First-principles data

Formula	Symmetry	Functional	Result
Ga2CuPd9	No. 123	r²SCAN	mean Bader basin volume V_Bader of Pd 15.4 Å³; mean Bader basin volume V_Bader of Cu 11.3 Å³; mean Bader basin volume V_Bader of Ga 11.8 Å³
Rh5NiMn6	No. 71	r²SCAN	mean Bader basin volume V_Bader of Mn 10.5 Å³; mean Bader basin volume V_Bader of Ni 13.5 Å³; mean Bader basin volume V_Bader of Rh 17.4 Å³
Hf4Rh7Sn6	Im-3m	r²SCAN	mean Bader basin volume V_Bader of Hf 14.6 Å³; mean Bader basin volume V_Bader of Rh 19.1 Å³; mean Bader basin volume V_Bader of Sn 19.2 Å³
Cu3Hf2Sc3	No. 71	r²SCAN	mean Bader basin volume V_Bader of Sc 12.0 Å³; mean Bader basin volume V_Bader of Hf 22.3 Å³; mean Bader basin volume V_Bader of Cu 22.3 Å³
Au5La	No. 191	r²SCAN	mean Bader basin volume V_Bader of La 22.4 Å³; mean Bader basin volume V_Bader of Au 20.8 Å³
Rh5CaP2	No. 71	r²SCAN	mean Bader basin volume V_Bader of Ca 12.8 Å³; mean Bader basin volume V_Bader of Rh 16.6 Å³; mean Bader basin volume V_Bader of P 13.3 Å³
C22H20F12HgN4P2	P-1	r2SCAN+rVV10	mean Bader basin volume V_Bader of N 11.2 Å³; mean Bader basin volume V_Bader of H 5.9 Å³; mean Bader basin volume V_Bader of Hg 21.5 Å³; mean Bader basin volume V_Bader of C 9.9 Å³; mean Bader basin volume V_Bader of P 2.1 Å³; mean Bader basin volume V_Bader of F 14.5 Å³
Al3Ti2Sc	No. 74	r²SCAN	mean Bader basin volume V_Bader of Sc 12.1 Å³; mean Bader basin volume V_Bader of Ti 13.5 Å³; mean Bader basin volume V_Bader of Al 21.3 Å³
Ba2SrRhO6	Fm-3m	r²SCAN	mean Bader basin volume V_Bader of Ba 24.2 Å³; mean Bader basin volume V_Bader of Sr 14.6 Å³; mean Bader basin volume V_Bader of Rh 9.3 Å³; mean Bader basin volume V_Bader of O 14.0 Å³
MgSb2O10P2	No. 1	r²SCAN	mean Bader basin volume V_Bader of Mg 5.3 Å³; mean Bader basin volume V_Bader of Sb 13.8 Å³; mean Bader basin volume V_Bader of P 2.9 Å³; mean Bader basin volume V_Bader of O 16.9 Å³
Bi3AuSr	No. 31	r2SCAN+rVV10	mean Bader basin volume V_Bader of Sr 21.6 Å³; mean Bader basin volume V_Bader of Au 29.2 Å³; mean Bader basin volume V_Bader of Bi 35.3 Å³
Mn2LaSiC	No. 63	r²SCAN	mean Bader basin volume V_Bader of La 19.7 Å³; mean Bader basin volume V_Bader of Mn 13.0 Å³; mean Bader basin volume V_Bader of Si 20.1 Å³; mean Bader basin volume V_Bader of C 14.2 Å³
AlAg6MgBa2	No. 166	r²SCAN	mean Bader basin volume V_Bader of Ba 31.2 Å³; mean Bader basin volume V_Bader of Mg 9.0 Å³; mean Bader basin volume V_Bader of Ag 29.5 Å³; mean Bader basin volume V_Bader of Al 11.5 Å³
lanthanum gallium garnet	No. 230	r²SCAN	mean Bader basin volume V_Bader of La 17.3 Å³; mean Bader basin volume V_Bader of Ga 8.3 Å³; mean Bader basin volume V_Bader of O 13.3 Å³
Zn3WHf4	No. 123	r²SCAN	mean Bader basin volume V_Bader of Hf 16.0 Å³; mean Bader basin volume V_Bader of W 23.1 Å³; mean Bader basin volume V_Bader of Zn 19.0 Å³
La2PdPt3Ga4	P-4m2	r²SCAN	mean Bader basin volume V_Bader of La 21.3 Å³; mean Bader basin volume V_Bader of Pd 20.1 Å³; mean Bader basin volume V_Bader of Pt 25.0 Å³; mean Bader basin volume V_Bader of Ga 14.4 Å³